r2SCAN+D4 predicts that Zn2SeCl2 in #119 has a mean electron mass of 0.30 electron masses.